Simulation summary

Crystal  Symmetry  Functional  Remark  K/G  Longitudinal speed of sound [km s⁻¹]  S-wave velocity V$_{S}$ [km s⁻¹]  Average sound velocity [km s⁻¹]  θ$_{D}$ [K]  Amorphous limit of the lattice thermal conductivity [W/mK]
AuRu$_{2}$Y$_{4}$  R$\bar{3}$m, No. 166  r2SCAN meta-GGA  metallic, and in good metals electrons carry most of the heat  2.90  4.11  2.00  2.24  235  0.56